DFT results

We ran PBEsol on a tetragonal zirconium selenide Zr₃Se₂(100) slab in I4/mmm, tetragonal (3.7 Å film) and found that its density of states within about 0.2 eV of the Fermi level is 1.735 states/eV per atom. We ran r2SCAN on ScZr2N3 in P-3m1 and found that its density of states within about 0.2 eV of the Fermi level is 0.258 states/eV per atom. We ran r2SCAN on the (11-20) surface of MgNi4P2 in R-3m (9.4 Å film) and found that its density of states within about 0.2 eV of the Fermi level is 0.625 states/eV per atom. We ran HISS on orthorhombic Pd₄Ag intermetallic in Immm, orthorhombic and found that its density of states within about 0.2 eV of the Fermi level is 0.921 states/eV per atom. When orthorhombic TaRh₂ intermetallic in Cmmm, orthorhombic is calculated with LDA, the density of states within about 0.2 eV of the Fermi level is 0.508 states/eV per atom. When Co2Pd2Ni in R3m is calculated with HSE12s (remark: doubtful: the run may have ended in a false, metastable or unconverged electronic or spin state), the density of states within about 0.2 eV of the Fermi level is 0.343 states/eV per atom, the spin polarisation near the Fermi level is -35.51 % and the largest spin moment on one atom is 2.451 μB. When a 2D form of tetragonal hafnium niobium telluride Hf₂NbTe₂ in I4/mmm, tetragonal (1 layer) is calculated with rev-vdW-DF2 (remark: doubtful), the density of states within about 0.2 eV of the Fermi level is 0.531 states/eV per atom. We ran HSE06 on an orthorhombic zirconium antimonide ZrSb(010) slab in Cmcm, orthorhombic (10.4 Å film) and found that its density of states within about 0.2 eV of the Fermi level is 0.495 states/eV per atom. When SrAg2Zn2 in P4/nmm is calculated with BEEF-vdW, the density of states within about 0.2 eV of the Fermi level is 0.492 states/eV per atom. We ran HSE06+D3(BJ) on a 2D form of orthorhombic tungsten rhenium selenide WReSe₄ in Pmmn, orthorhombic (1 layer) and found that its density of states within about 0.2 eV of the Fermi level is 0.339 states/eV per atom. We ran PBEsol on a (101) film of GdCo2B2 (about 10 Å thick, with Pt for the outermost Co) and found that its density of states within about 0.2 eV of the Fermi level is 0.663 states/eV per atom, its spin polarisation near the Fermi level is 2.83 % and its largest spin moment on one atom is 6.986 μB. When the (110) surface plane of monoclinic Ir₂Co₂NiAl₅ intermetallic in P2/m, monoclinic (5.3 Å film) is calculated with PBEsol, the density of states within about 0.2 eV of the Fermi level is 0.610 states/eV per atom. When the (010) surface plane of orthorhombic Zr₂Co₂Al intermetallic in Immm, orthorhombic (15.6 Å film) is calculated with r2SCAN, the density of states within about 0.2 eV of the Fermi level is 0.785 states/eV per atom. We ran HSE06 on the (11-20) surface of CoNi3 in R-3m (4.9 Å film) and found that its density of states within about 0.2 eV of the Fermi level is 0.244 states/eV per atom, its spin polarisation near the Fermi level is 19.22 % and its largest spin moment on one atom is 2.238 μB. When a tetragonal Y₅P₄S(110) slab in I4/m, tetragonal (12.5 Å film) is calculated with PBEsol, the density of states within about 0.2 eV of the Fermi level is 0.183 states/eV per atom. When the (11-20) surface of Ru2Co in P-6m2 (7.9 Å film) is calculated with HSEsol, the density of states within about 0.2 eV of the Fermi level is 0.534 states/eV per atom, the spin polarisation near the Fermi level is 1.77 % and the largest spin moment on one atom is 2.248 μB.